Crystal & Case & Theory & Remark & Energy cost of removal at the easiest site found, with any ligands abstracted from the surface [eV] \\
\hline
Ge(111), with one H on each top Ge atom, after replacing 7.2 H per nm² by F & removal of one surface atom as GeF2(g), 1.25 nm² cell & r2SCAN+rVV10 & not checked against measurements; an upper bound & 3.03 \\